DFT results

compound & symmetry & case & theory & remark & result \\
\hline
gaseous ScCp(SiH3) & - & name: (cyclopentadienyl)(silyl)scandium & ωB97M-V//ωB97X-D3(BJ) & not checked against measurements; a ground state's spin is unsure & adiabatic electron affinity 0.57 eV \\
a-In-Zn-O (cation ratio In:Zn = 2:1) & - & O atom (bonded to 3 In and 1 Zn at 2.04 to 2.36 Å), sample 8, generated by quenching, no defect introduced & r²SCAN & such values missed their lab check; a learned potential made the glass & quadrupole coupling C_Q of ¹⁷O 3.10 MHz; field-gradient asymmetry η 0.38 \\
silicon adatom on palladium (111) & - & - & PBEsol & not checked against measurements & adsorption energy from the free atom (negative if bound) -6.478 eV \\
cubic gallium arsenide & - & N$_{As}$-Sn$_{Ga}$ complex, charge 0, spin 1/2, about C3v symmetry, nucleus: Sn with 1 N at 2.37 Å and 3 As at 2.67 to 2.68 Å, part of the defect, 2.37 Å from the atom with the most spin & r²SCAN on HSE06 geometries & a mean over unlike nuclei or directions; the isotropic part lacks core polarization & isotropic ¹¹⁹Sn hyperfine coupling a -8784 MHz; axial ¹¹⁹Sn hyperfine coupling b (A∥ = a + 2b) -23.2 MHz \\
Si(001)/SiO$_2$/ZrO$_2$ stack & - & interstitial H (charge -1; 7.4 Å into the Si from the Si/SiO2 interface at the channel's lower face; nearest its centre are H at 0.0 Å, Si at 1.7 Å and Si at 2.4 Å) in a stack & PBEsol on HSE06 geometries & atoms' shifts narrowly missed their lab check; one small model of the interface & initial-state Si 2p binding-energy shift caused by the defect (mean over 2 atoms 2.9 Å from the defect's centre) -0.22 eV; initial-state Si 2p binding-energy shift caused by the defect (one atom 4.3 Å from the defect's centre, the lower in value of 2 sorts there) -0.49 eV; initial-state Si 2p binding-energy shift caused by the defect (one atom 4.3 Å from the defect's centre, the higher in value of 2 sorts there) -0.22 eV; initial-state Si 2p binding-energy shift caused by the defect (one atom 4.4 Å from the defect's centre, the lower in value of 2 sorts there) -0.23 eV; initial-state Si 2p binding-energy shift caused by the defect (mean over 2 atoms 4.4 Å from the defect's centre, the higher in value of 2 sorts there) -0.17 eV; initial-state Si 2p binding-energy shift caused by the defect (one atom 4.5 Å from the defect's centre) -0.19 eV \\
S vacancy near the interface of amorphous Al$_2$O$_3$ on monolayer MoS$_2$ & - & 1.5 Å into the monolayer MoS2 from interface 1, at a site bonded to 3 Mo, Fermi level at the VBM of monolayer MoS2, against orthorhombic S8 & HSE06+D3(BJ) & one site in one model; a broken-symmetry spin state; not checked against measurements & formation energy (charge -1) 4.93 eV \\
AlMo$_3$ & #223 & Au$_{Al}$ center, rich limits from the elemental reference phases or the onset of spontaneous vacancy formation, neglecting secondary compound phases & r²SCAN & not checked against measurements & solution energy (Mo-rich, Au from bulk Au) 0.72 eV; solution energy (Al-rich, Au from bulk Au) 1.74 eV \\
clean Ir(111) surface & - & band of the antisymmetric C-H stretch of CH2 bonded to C and Ir (one mode per cell) at the reacting site after the step ZnEt* → Zn* + Et* (earlier: ZnEt2 dissociates at its bond to Et), 1.0 nm² supercell & r²SCAN+rVV10 & noisy force constants; the product may have lower forms & Cartesian force constant between the bond's two atoms (along the bond) 29.3 eV/Å² \\
bare TiN(100) & - & surface Ti atom (bonded to 5 N, and to C of the adsorbate; 0.2 Å above the adsorbate-free surface's top heavy atom) beside the adsorbed product of the step InMe3 → InMe2* + Me*, coverage 0.86 per nm² & RPBE ΔSCF on r²SCAN+rVV10 geometries & its lab check passed, but had no case like this; the product may have lower forms & core-level Ti 2p3/2 binding-energy shift (relative to the substrate's own line) 0.31 eV \\
the gas-phase dissociative electron attachment e⁻ + SbCl2(NHtBu) → SbCl(NHtBu)⁻ + Cl & - & - & B2GP-PLYP-D3(BJ)//ωB97X-D3(BJ) & not checked against measurements & thermochemical threshold energy at 0 K 1.98 eV \\
HCl-loaded (6.5 per nm²) AlN(10$\bar{1}$0) with one OH bound to each top Al and one H bound to each top N & - & surface unit cell of 0.93 nm² & HSE06//r²SCAN+rVV10 & a rebuilt layer, which a real surface needn't reach; the starting surface has a lower form & highest occupied level of the slab's upper half (relative to vacuum) -6.21 eV; lowest unoccupied level of the slab's upper half (relative to vacuum) -1.03 eV \\
Zn$_3$MgSe$_4$ & #215 & Ir$_{Mg}$ center, ordered phase of the alloy & HSE06 & - & emission width at 300 K (electron capture at charge +1) 0.36 eV \\
indium gallium zinc oxide & #160 & Co$_{In}$ center, ordered structure, charge state +1, 1 unpaired electron, free-carrier scattering neglected, defect concentration 1 × 10²⁰ cm⁻³ & HSE06 (partly with r²SCAN force constants) + T-matrix and Boltzmann transport & the same calculation in r2SCAN missed its lab check on dopants that give free carriers; leaves out scattering by the defect's spin or reorientation; the change in the bonds probably reaches beyond the atoms calculated; the real, disordered material conducts heat much less well & mean phonon-defect scattering rate from the mass change alone (0.5 THz) 0.0035 ns⁻¹; mean phonon-defect scattering rate from the mass change alone (1 THz) 0.054 ns⁻¹; mean phonon-defect scattering rate from the mass change alone (1.5 THz) 0.29 ns⁻¹; mean phonon-defect scattering rate from the mass change alone (2 THz) 0.69 ns⁻¹; mean phonon-defect scattering rate from the mass change alone (3 THz) 10 ns⁻¹; mean phonon-defect scattering rate from the mass change alone (4 THz) 12 ns⁻¹ \\
Pd$_3$Ta$_4$Te$_{16}$ & #12 & crystal structure from r²SCAN, cell edges b, c, a in order of increasing length & HSE06 & without dispersion, so weakly bound layers or chains may lie too far apart & mean Fermi velocity 4.37 ×10⁵ m/s \\
clean Co(0001) surface & - & Cl atom (bonded to 3 Co of the surface; one of 3 alike) of the adsorbed product of the step MoCl3* → MoCl2* + Cl* (earlier: MoCl5 dissociates at its bond to Cl, then the fragment gives Cl to the face), coverage = 1.19/nm2 & r²SCAN+rVV10 & the product may have lower forms & bond length Cl-Co (to the surface) 2.34 Å; height above the adsorbate-free surface's top heavy atom 1.9 Å \\
monoclinic zirconia & - & Y$_{Zr}$ center, spin magnetic moments of 1 and 0 μB in charge states 0 and -1, respectively & DD-r²SCAN + one-dimensional multiphonon theory with HSE06 coupling & the same atoms are lower as another defect; the carrier changes its orbital on the way; the host also self-traps holes; from an extrapolated curve; near or past the s-wave limit, so it only shows fast capture; such values missed their lab check badly, and real capture can be far faster & direct multiphonon capture cross-section at 300 K (hole capture at charge -1) 1.2e-12 cm² \\
2×1-reconstructed Si(100) slab with both atoms of every dimer singly H-terminated & - & O atom (in C6H14O3V; bonded to C and V; one of 2 alike) of the adsorbed product of the step Si-H* + VO(OiPr)3 → Si-VO(OiPr)2* + iPrOH, coverage = 0.85/nm2 & HSE06 ΔSCF on r²SCAN+rVV10 geometries & its lab check passed, but had no case like this; the product may have lower forms; less sure, as electrons probably drifted into a level that the hole pulls down & core-level O 1s binding energy (from the vacuum level of the adsorbate-free surface, calibrated to one measured line) 536.14 eV \\
coherently strained Al$_{0.25}$Ga$_{0.75}$N on GaN(0001) & - & Ga atom (bonded to 3 N at 1.89 to 1.90 Å; 2.1 Å from the defect's centre; 0.9 Å into the GaN from the interface at the Ga face (0001) of GaN) at an N vacancy with added H (charge +2; 1.4 Å into the GaN from the interface at the Ga face (0001) of GaN) in a stack & HSE06 ΔSCF & atoms' shifts narrowly missed their lab check; one small model of the interface; the alloy is an ordered stand-in; the passivant doesn't stay bonded at the defect & core-level Ga 2p binding-energy shift (relative to the same atom without the defect) 1.42 eV \\
anatase titanium dioxide & #141 & Co$_{Ti}$ center, charge +1, spin 1, about Cs symmetry, nucleus: O with 1 Co at 1.80 Å and 2 Ti at 2.20 to 2.40 Å, 1.8 Å from the atom with the most spin & HSE06 & a lower, rearranged state exists & isotropic ¹⁷O hyperfine coupling a -31.8 MHz; axial ¹⁷O hyperfine coupling b (A∥ = a + 2b) -63.0 MHz; quadrupole coupling eQVzz/h of ¹⁷O -12.1 MHz; field-gradient asymmetry η 0.80; net spin on the atom (in its Voronoi cell) 0.925 electrons; net s spin on the atom (in its PAW sphere) 0.014 electrons \\
a-In-Zn-O (cation ratio In:Zn = 1:2) & - & Zn atom (neighbours O at 1.92, 1.94, 2.01 and 2.11 Å; nearest metal Zn at 2.67 Å; 2.46 Å from the defect) at an O vacancy (charge +2; the missing O was bonded to 5 Zn; nearest metals Zn at 2.0 Å, Zn at 2.1 Å, Zn at 2.1 Å, Zn at 2.5 Å and Zn at 2.5 Å) & r²SCAN ΔSCF & not checked against measurements; a learned potential made the glass; includes a lasting rearrangement of the glass; without the cell's charged background, about 0.2 eV higher per unit of positive charge & core-level Zn 2p binding-energy shift (relative to its element's mean in the defect-free film) -0.18 eV \\
gaseous As(NH2)(OtBu)2 & - & name: aminobis(tert-butoxy)arsine & r²SCAN-D4//ωB97X-D3(BJ) & not checked against measurements; the ion is at best metastable & adiabatic electron affinity 0.03 eV; anion vertical detachment energy 1.61 eV \\
Pt(111)/wz-AlN(0001)/Pt(111) heterostructure under short-circuit conditions & - & 8 cation planes thick, fcc Pt strained to fit the film, single domain, with 1/3 O added for each outermost cation at its top interface, polarized away from the top interface & r²SCAN+rVV10 & not checked against measurements; an electrode reconstructed; an interface reacted & out-of-plane zero-field polarization of the structure in the film's middle (counted from the layered hexagonal structure) 135.6 μC/cm²; electric displacement field in the film's middle 135.9 μC/cm²; out-of-plane strain in the film's middle (relative to the bulk at the same in-plane lattice) 0.0 % \\
ruthenium & #194 & F-H complex (off-center substitutional F at the Ru site, interstitial H), 96-site supercell, pair separation 3.98 Å, 1 common host neighbor, F coordinated by 3 Ru and H by 6 Ru & RPBE on rescaled r²SCAN geometries & not checked against measurements; may include binding to the vacancy beside F; the interaction reaches far, so further shells and periodic images may matter & binding energy (positive if they attract) -0.076 eV \\
conversion of [SiF$_3$(SiH$_2$BH$_3$)]⁻ and H$_2$O$_2$ to [SiF$_3$(OSiH$_2$BH$_3$)]⁻ and H$_2$O in water & - & 1 mol dm⁻³ in pure water, undissociated forms, no explicit solvent & ωB97M-V/SMD//B3LYP-D4 & checked against only a few measurements & Gibbs energy of reaction at 25 °C -524.7 kJ/mol; electronic energy of reaction -540.6 kJ/mol \\
short-circuited TiN(111)/Pca2_1-Hf$_{0.5}$Zr$_{0.5}$O$_2$(001)/TiN(111) heterostructure with each electrode terminated by its N plane & - & 8 cation planes thick, ordered alloy, rock-salt TiN strained to fit the film, abrupt single-domain model, polarization counted from cubic fluorite, with 1/2 O added and 1/2 H added for each outermost cation at its top interface, polarized toward the top interface & r²SCAN+rVV10 & the same calculation in HSE06 missed its lab check; an electrode reconstructed & electron barrier (interface that the polarization points away from) 2.13 eV; electron barrier (interface that the polarization points toward) 2.37 eV; hole barrier (interface that the polarization points away from) 2.48 eV; hole barrier (interface that the polarization points toward) 2.24 eV \\
amorphous multicomponent oxide with In, Ga and Zn cations in a mole ratio of 1:4:1 & - & O atom (neighbours Ga at 1.84 Å (which has 4 O), Ga at 1.87 Å (4 O), Zn at 2.00 Å (4 O), In at 2.34 Å (5 O)), undefected host, quenched structure no. 5, broadening width 1 eV, energies corrected to reproduce the experimental peak in ZnO & r²SCAN with a full core hole & such values missed their lab check; a learned potential made the glass & onset of the O K-edge absorption (where the cross-section reaches 0.25 Mb) 533.01 eV; centroid of the O K-edge absorption (over 528 to 548 eV) 538.93 eV; peak energy of the O K-edge absorption (1st of 2 peaks) 534.2 eV; peak energy of the O K-edge absorption (2nd of 2 peaks) 536.1 eV \\
amorphous In$_2$O$_3$ & - & In atom (bonded to 5 O; 3.90 Å from the defect) at interstitial H (charge -1; as H on metal; nearest metals In at 1.9 Å, In at 2.0 Å, In at 2.9 Å, In at 3.3 Å and In at 3.4 Å) & LAK on r²SCAN geometries & such values missed their lab check, which had only other elements; a learned potential made the glass; the structure isn't a minimum in HSE06; usually not the lowest form at this charge; the sign means little, as η is near 1 & quadrupole coupling C_Q of ¹¹⁵In -166 MHz \\
beta-silicon nitride & - & vanadium at the Si position, charge -2, spin 3/2, about Cs symmetry, nucleus: Si with 4 N at 1.65 to 1.77 Å, 3.0 Å from the atom with the most spin, mean of 2 alike & PBEsol on HSE06 geometries & - & net spin on the atom (in its Voronoi cell) 0.026 electrons \\
H_i in the interface region of HfO$_2$ on In-terminated InAs(001) & - & 4.7 Å into the amorphous HfO2 from interface 2, the lower cation-terminated (001) face of InAs against HfO2, bonded to 1 O at charge +1, bonded to 2 Hf at charge -1 & HSE06 & one site in one model; one charge is only metastable; this method missed its lab check; includes rebonding & mass-weighted displacement ΔQ between the charge states (+1/-1) 14.6 amu^½ Å \\
interstitial O near the interface of orthorhombic HfO2(100) on amorphous SiO2 & - & 1.2 Å into the amorphous SiO2 from interface 1, bonded to 2 O at charge +2, bonded to 1 Hf + 1 Si at charge -2 & HSE06 & one site in one model; includes a wider rearrangement of the stack; the defect moves or rebonds away from this site; its depth differs with its charge; this method missed its lab check & effective correlation energy U (charge +1) 1.02 eV; effective correlation energy U (charge 0) 0.95 eV \\
the reaction Al(CH3)3* → Al(CH3)2* + CH3* on Al/Ni-terminated NiAl(110) precovered with 3.2 PF3 per nm² & - & 0.94 nm² cell & rev-vdW-DF2 & - & Al-C distance in the transition state (breaking bond) 2.77 Å; magnitude of the transition state's imaginary frequency (rigid slab) 53 cm-1; net Bader charge on the adsorbate in the transition state 0.31 e; zero-point correction to the forward barrier -0.01 eV \\
wurtzite CdSe (P63mc) with Cl on 1.39% of the Se sites (2.4×10²⁰ cm⁻³) & - & periodic array of neutral dopants, at the undoped r2SCAN+rVV10 lattice, no spin-orbit coupling & r²SCAN & not checked against measurements & number of free electrons per dopant 1 \\